Computed values

Q: What does r2SCAN+rVV10+SOC give for In4AlP2Sb3 (Cm, #8)?
A: The calculated smallest direct gap is 0.230 eV.